Computed values

According to GGA-PBEsol, the (110) surface of KF in Fm-3m (9.4 Å film) has a valence band maximum below the vacuum level of 5.63 eV. As measured, KF (Fm-3m) has an ionisation energy of 10.44 eV (photoelectric threshold).
According to HSE, the (11-20) surface of LaYO3 in P-3m1 (5.6 Å film) (remark: doubtful: the cell's symmetry or starting geometry may have kept it from a lower structure) has a valence band maximum below the vacuum level of 4.58 eV.
According to GGA-PBE, the (11$\bar{2}$0) facet of CSi$_{3}$ in P3m1 (6.8 Å thick film) has a valence band maximum below the vacuum level of 4.71 eV.
According to PBEsol+D3, the (10$\bar{1}$0) facet of 4H-ZnS (13.3 Å thick film) has a valence band maximum below the vacuum level of 5.91 eV. Measurements on ZnS (phase not stated) find an ionisation energy of 7.5 eV (photothreshold).
At the GGA-PBEsol level, the (11$\bar{2}$0) facet of ordered Sc$_{0.75}$Al$_{0.25}$N in R$\bar{3}$m (7.8 Å thick film) shows a valence band maximum below the vacuum level of 3.38 eV.
According to PW91, the V$_{\mathrm{Te}}^{0}$ defect (next to 2 Bi and 1 Sb) in a sheet of BiSbSeTe$_{2}$ (supercell size: 20 atoms) (remark: doubtful) has a valence band maximum below the vacuum level of 4.93 eV.
According to optB88-vdW, the hexagonal VGaC2(10-10) surface in P63mc (11.4 Å thin film) has a valence band maximum below the vacuum level of 4.04 eV.
At the GGA-PBE level, a film, in (110) orientation, of KCl (approximately 11 Å thick, with Rb on the outermost K sites) shows a valence band maximum below the vacuum level of 5.53 eV.
According to GGA-PBEsol, the (10-10) surface of wurtzite MgO in P63mc (14.3 Å film) has a valence band maximum below the vacuum level of 5.46 eV. In experiments on MgO (Fm-3m), the ionisation energy is 6.7 eV (MIES).
At the HSE level, the (010) facet of In$_{3}$P$_{2}$As in Imm2 (6.4 Å thick film) shows a valence band maximum below the vacuum level of 5.40 eV.
According to GGA-PBE, the (110) facet of chalcopyrite AlCuTe$_{2}$ (4.3 Å thick film) has a valence band maximum below the vacuum level of 5.50 eV.
According to LDA, a two-dimensional structure of β-GaS in P6$_{3}$/mmc (layer count 4) has a valence band maximum below the vacuum level of 5.92 eV. When GaS (P63/mmc) is measured, the ionisation energy is 6.5 eV.